Calculated properties

Compound & Symmetry & Case & Method & Remark & Result \\
\hline
WMoO6 & - & sheet, +1.6% biaxial strain in its plane & TASK & doubtful & conduction band minimum below the vacuum level 6.40 eV \\
Ca3Au2Zn2Sb4 & P-3m1 & - & PBEsol & - & formation energy per atom -0.64 eV/atom \\